Q: What does DFT (PBEsol) give for Li2MgPb (Fm-3m, no. 225)?
A: The shear modulus μ is 21 GPa and the modulus of elasticity is 51 GPa.

Task: estimate the DFT (PBEsol) result for BaBi2O6 (P-31m).
Answer: shear modulus μ 31 GPa and modulus of elasticity 81 GPa

Task: estimate the r2SCAN+rVV10 result for Cd3Te2S (Imm2, no. 44).
Answer: shear modulus μ 14 GPa and modulus of elasticity 39 GPa

Q: What does r2SCAN meta-GGA give for Hf4Bi3Te (Pmmn, no. 59)?
A: The shear modulus μ is 20 GPa and the modulus of elasticity is 50 GPa.

Q: What does r2SCAN+rVV10 give for MgBe2N2 (P-3m1, no. 164)?
A: The shear modulus μ is 184 GPa and the modulus of elasticity is 423 GPa.

Q: What does r2SCAN+rVV10 give for Y4BS3 (Cmmm, no. 65)?
A: The shear modulus μ is 65 GPa and the modulus of elasticity is 159 GPa.

Task: estimate the r2SCAN+U result for TlV4O10 (C2/m, no. 12).
Answer: shear modulus μ 31 GPa and modulus of elasticity 81 GPa

Task: estimate the r2SCAN+rVV10 result for Li2Pb2S3 (R-3m).
Answer: shear modulus μ 30 GPa and modulus of elasticity 77 GPa

Task: estimate the r2SCAN meta-GGA result for ZrNbPd6 (P4/mmm, no. 123).
Answer: shear modulus μ 77 GPa and modulus of elasticity 204 GPa

Q: What does r2SCAN meta-GGA give for TcCuAl2 (P4/mmm)?
A: The shear modulus μ is 107 GPa and the modulus of elasticity is 266 GPa.

Task: estimate the r2SCAN meta-GGA result for AgCuHgSiS4 (I-4).
Answer: shear modulus μ 22 GPa and modulus of elasticity 61 GPa

Task: estimate the r2SCAN meta-GGA result for Fe3Co4 (I4/mmm, no. 139).
Answer: shear modulus μ 122 GPa and modulus of elasticity 306 GPa